DFT results

- monoclinic LiCd4F10 (C2/m): r2SCAN shifted to the HSE06 gap refractive index at 589 nm (at 34° from c) 1.57, refractive index at 589 nm (along b) 1.57, refractive index at 589 nm (at 29° from a) 1.81